DFT-r2SCAN gives orthorhombic TiGeRuO₆ (Cmm2) a density of 5.80 g/cm³, an energy above competing phases of 20 meV/atom, a cohesive energy of 5.64 eV/atom and a states at Fermi level of 0.12 per eV per atom.
r2SCAN+rVV10 predicts that orthorhombic NbP₂Se₇ (Cccm) (non-spin-polarized) has a density of 4.75 g/cm³ and a cohesive energy of 3.61 eV/atom.
vdW-DF3-opt2 gives monoclinic GeTeSe (P2₁/m) a density of 5.77 g/cm³, an energy above competing phases of 71 meV/atom and a states at Fermi level of 0.05 per eV per atom. In experiments on GeTeSe (β), the density is 5.2 g/cm³ (after shock compression).
DFT-r2SCAN predicts that hexagonal Ti₃Se₄ (P6₃/m) has a density of 5.00 g/cm³, an energy above competing phases of -31 meV/atom, a cohesive energy of 4.82 eV/atom and a states at Fermi level of 0.38 per eV per atom.
DFT-r2SCAN gives monoclinic ordered BeGa₀.₅Al₂.₅SiN₅ (P2₁) a density of 3.59 g/cm³ and an energy above competing phases of 34 meV/atom.
DFT-r2SCAN gives orthorhombic barium carbonate (Cmcm) a density of 4.61 g/cm³, an energy above competing phases of 79 meV/atom and a cohesive energy of 6.01 eV/atom. Experiment gives BaCO3 (witherite, Pnma) a density of 4.29 g/cm³ (specific gravity).
DFT-PBEsol predicts that hexagonal Nb₂Mn₃Sn (P6₃/mmc) has a density of 8.95 g/cm³, an energy above competing phases of 113 meV/atom and a states at Fermi level of 1.01 per eV per atom.
DFT-r2SCAN gives trigonal K₃OsNb₂O₉ (P-3m1) a density of 5.68 g/cm³, an energy above competing phases of 1 meV/atom and a cohesive energy of 5.62 eV/atom.
DFT-r2SCAN gives tetragonal Mn₂AlGe (I4/mmm) a density of 6.29 g/cm³, an energy above competing phases of 33 meV/atom, a cohesive energy of 3.69 eV/atom and a states at Fermi level of 0.53 per eV per atom.
r2SCAN+rVV10 predicts that cubic Mn₃Rh₄Ge (Im-3m) has a density of 9.84 g/cm³, an energy above competing phases of 15 meV/atom, a cohesive energy of 5.24 eV/atom and a states at Fermi level of 0.50 per eV per atom.
r2SCAN+rVV10 predicts that tetragonal Cu₃In₂Ga₃P₂S₆ (P-4m2) has a density of 4.57 g/cm³, an energy above competing phases of 11 meV/atom and a cohesive energy of 3.88 eV/atom.
r2SCAN+rVV10 predicts that monoclinic HgBe₃O₄ (Cm) has a density of 6.35 g/cm³, an energy above competing phases of 52 meV/atom and a cohesive energy of 5.30 eV/atom.
DFT-r2SCAN predicts that triclinic In₃C₂ (P-1) has a density of 5.99 g/cm³, a cohesive energy of 4.47 eV/atom and a states at Fermi level of 0.26 per eV per atom.
r2SCAN+U predicts that monoclinic FeVO₃ (P2₁/c) has a density of 5.23 g/cm³ and an energy above competing phases of 50 meV/atom.
DFT-r2SCAN predicts that monoclinic La₂AlWN₅ (Cc) has a density of 6.82 g/cm³, an energy above competing phases of 158 meV/atom and a cohesive energy of 6.12 eV/atom.
DFT-r2SCAN gives orthorhombic Pd₃B₂ (Pmn2₁) (non-spin-polarized) a density of 9.12 g/cm³, a cohesive energy of 5.13 eV/atom and a states at Fermi level of 0.24 per eV per atom.
r2SCAN+rVV10 predicts that monoclinic Fe₃Sb₂ (C2/m) has a density of 7.06 g/cm³, an energy above competing phases of 42 meV/atom, a cohesive energy of 4.03 eV/atom and a states at Fermi level of 0.55 per eV per atom.
DFT-r2SCAN predicts that vaterite lutetium borate (C2/c) has a density of 7.39 g/cm³, an energy above competing phases of -45 meV/atom and a cohesive energy of 7.09 eV/atom. Measurements on LuBO3 (phase not stated) find a density of 6.9 g/cm³.
DFT-r2SCAN gives monoclinic BaGeO₂(SO₄) (P2₁) a density of 4.49 g/cm³, an energy above competing phases of 69 meV/atom and a cohesive energy of 5.05 eV/atom.
DFT-r2SCAN predicts that tetragonal Mn₁₃Si₁₁N₂₄ (P-4) has a density of 4.43 g/cm³, an energy above competing phases of 20 meV/atom, a cohesive energy of 5.33 eV/atom and a states at Fermi level of 0.03 per eV per atom.
r2SCAN+rVV10 predicts that monoclinic Mo₅P₃ (P2₁/m) (non-spin-polarized) has a density of 8.10 g/cm³, a cohesive energy of 5.56 eV/atom and a states at Fermi level of 0.464 per eV per atom.
r2SCAN+rVV10 predicts that tetragonal GaSn₃As₅ (P-4) has a density of 5.60 g/cm³, an energy above competing phases of 21 meV/atom and a cohesive energy of 3.33 eV/atom.
DFT-r2SCAN predicts that Ba2ZnZrS5 (P-1) has a density of 4.29 g/cm³, an energy above competing phases of 42 meV/atom and a cohesive energy of 4.80 eV/atom.
r2SCAN+rVV10 gives hexagonal NaRu₃P₄ (P-6m2) (non-spin-polarized) a density of 6.16 g/cm³, a cohesive energy of 4.68 eV/atom and a states at Fermi level of 0.459 per eV per atom.